First-principles data

Within ωB97M-V//ωB97X-D3(BJ), the unimolecular decomposition of the free SiClI2 cation to Cl + SiI2⁺ (remark: not checked against measurements) is found to have a D(0 K) of 4.27 eV. one Li atom on free-standing monolayer 1T-PtSe2 with one Se vacancy in the upper face (where it lands from below) was studied in r2SCAN+rVV10 (remark: this method missed its lab check), where its height relative to the layer mid-plane (negative below) equals -2.59 Å. a (Ga2Al)≡N• dangling bond near the SiO2/polar Al0.25Ga0.75N interfaces (0.8 Å into the Al0.25Ga0.75N from interface 2, the N face, (000-1), of Al0.25Ga0.75N against SiO2, total charge 0, reaction: N• + H2 → N-H + H) was studied in r2SCAN+rVV10 + transition-state theory with a kT/h prefactor (remark: one path at one site in one model; not checked against measurements), where its common logarithm of the zero-point-corrected back-reaction rate in s⁻¹ at 125 °C equals 4.5 and its common logarithm of the zero-point-corrected back-reaction rate in s⁻¹ at 400 °C equals 8.2. Within r²SCAN, Pca2_1 ZrO2:(La,Ga) with 3.12% La and 3.12% Ga on the cation sublattice and 1.56% charge-compensating V_O on the O sublattice (stress-free, one quasi-random Zr30LaGaO63 cell, single domain, axis 1 the long one and 3 along the polarization as counted from fluorite) (remark: not checked against measurements) is found to have a piezoelectric charge constant d33 of -2.4 pm/V, a piezoelectric charge constant d31 of -3.0 pm/V, a piezoelectric charge constant d32 of -4.0 pm/V, a piezoelectric charge constant d15 of -3.1 pm/V, a piezoelectric charge constant d24 of 7.3 pm/V and a clamped-film piezoelectric coefficient d33,f along c of -4.50 pm/V. non-polar orthorhombic HfO2 (space group Pbcn) co-doped with 6.25 cat.% In and 6.25 cat.% Nb (stress-free, one quasi-random Hf28In2Nb2O64 cell) was studied in GGA-PBEsol (remark: not checked against measurements), where its energy relative to the polar orthorhombic Pca2_1 phase equals 47.2 meV per formula unit. An In atom (neighbours O at 2.07, 2.11, 2.23, 2.26 and 2.30 Å; nearest metal Ga at 3.14 Å; 4.44 Å from the defect) at an O vacancy (charge +1; the missing O was bonded to 1 In and 2 Ga; nearest metals Ga at 2.0 Å, In at 2.1 Å, Ga at 2.6 Å, Ga at 2.9 Å and In at 3.6 Å) in a-InGaO (In:Ga = 2:1) was studied in HSE06 on r2SCAN geometries (remark: a learned potential made the glass; the structure isn't a minimum in HSE06; it may ionize in a larger cell; this form is never the stable one in HSE06), where its s-channel spin population in the atom's projector augmented-wave sphere equals 0.016 electrons, its p-orbital spin population in the atom's PAW sphere equals 0.005 electrons and its atomic d spin population ρd within the PAW radius equals 0.000 electrons. Within LAK on r2SCAN geometries, an O atom (bonded to 1 Ga and 3 Zn; 3.57 Å from the defect) at an O vacancy holding one H (charge +1; as H on metal; the missing O was bonded to 1 In, 1 Ga and 1 Zn; nearest metals Zn at 1.9 Å, In at 2.1 Å, Ga at 2.7 Å, Zn at 3.4 Å and Zn at 3.4 Å) in amorphous InGaZnO4 of low density (5.53 g/cm³) (remark: such values missed their lab check; a learned potential made the glass; includes a lasting rearrangement of the glass) is found to have an electric quadrupole coupling constant C_Q of the O-17 nucleus of 1.75 MHz. Within ωB97X-D3(BJ), the transition state of the gas-phase protolysis RhF6 + N2H4 → Rh(NH2NH)F5 + HF (quartet path) is found to have an absolute frequency of the imaginary mode of 204 cm⁻¹, a total Hirshfeld charge of the reactant 1 fragment of -0.42 e and a net spin population on the first reactant fragment of 2.11. Ruddlesden-Popper-type Ba2HfO4 ((001) film at -2% biaxial strain, space group I4/mmm) was studied in GGA-PBEsol (remark: not checked against measurements), where its ΔE_strain relative to the unstrained structure equals 80.8 meV per formula unit and its mean biaxial stress (negative if compressive) equals -5.9 GPa. gaseous TaCl3(OEt)⁻ (singlet, anion of: trichloro(ethoxo)tantalum) was studied in ωB97M-V//ωB97X-D3(BJ) (remark: spin-contaminated), where its E(triplet) − E(singlet) equals 0.23 eV. Within transition-state theory on r2SCAN+rVV10, the reaction O-H* + MoO2Cl2 → O-MoO2Cl* + HCl at a full inhibitor layer of hexamethyldisilazane (bound by SiMe3(NHSiMe3) + H* → SiC3H9* + SiC3H11N; 2.8 per nm²) on amorphous SiO2 with 4.1 OH per nm² (1.45 nm² cell, gas at 10 Pa) (remark: not checked against measurements; one patch of a glass that a learned potential made; the slab has a lower form; with estimated vibrations) is found to have a log10 of the site-normalised net rate (s⁻¹) at 250 °C, parallel reactions not considered of -7.8, a log10 of the site-normalised net rate (s⁻¹) at 400 °C, parallel reactions not considered of -6.3 and a log10 of the site-normalised net rate (s⁻¹) at 550 °C, parallel reactions not considered of -5.4. hydrolytic cleavage of the silicon–oxygen bond of the SiO2 model compound SiF3-OSiH3 facilitated by aqueous NH3 (3 further explicit waters, etchant at 1 mol/L, associative path) was studied in ωB97M-V/C-PCM//B3LYP-D4 (remark: this method missed its lab check; in ωB97M-V/SMD it lies below a neighboring minimum, so is no barrier from that side), where its Gibbs free energy of TS2 (2 H transfers) relative to the separated reactants at 25 °C equals 11.0 kJ mol⁻¹ and its ΔG of TS5 (Si–O cleavage) vs. separated reactants at 25 °C equals 8.9 kJ mol⁻¹. Within r²SCAN, an O atom (bonded to 2 In and 2 Zn; 3.72 Å from the defect) at interstitial H (charge -1; as a hydroxyl; nearest metals Zn at 2.6 Å, In at 2.6 Å, In at 2.7 Å, Ga at 2.8 Å and Ga at 3.1 Å) in amorphous In-Ga-Zn oxide (In:Ga:Zn = 4:2:3) (remark: not checked against measurements; a learned potential made the glass; it may ionize in a larger cell; metals trap two of the electrons, and in HSE06 such forms are almost never as stable as charge +1; without the cell's charged background, about 0.2 eV higher per unit of positive charge; with the core hole its sign may differ) is found to have an O 1s BE shift (initial state only) vs. mean O BE of the defect-free film of 0.20 eV and a defect-induced initial-state shift in the O 1s binding energy of the same atom of -0.16 eV. Within HISS, interstitial N in beta-Si3N4 (P63/m) (net spin 1 μB at charge 0 and 0 μB at charge -1, in a metastable form at charge 0) (remark: this method missed its lab check) is found to have a charge-state transition level (0/−1) referenced to the VBM of 2.43 eV and a charge-state transition level (0/−1) under the CBM of 4.20 eV. Within rev-vdW-DF2, Ni(111) with adsorbed cyclo-CH2CH2CHCHCH is found to have a smallest bond length between C of the adsorbate and Ni of the surface of 1.98 Å and a maximum C-C bond length within the adsorbate of 1.55 Å. SiF2(CH3)2* dissociation to SiF(CH3)2* + F* at the (110) surface of molybdenum was studied in optB88-vdW//rev-vdW-DF2 (remark: the same calculation in rev-vdW-DF2 missed its lab check), where its reaction barrier measured from the adsorbed reactant equals 0.66 eV and its apparent activation barrier, referenced to the gas-phase reactant equals 0.11 eV.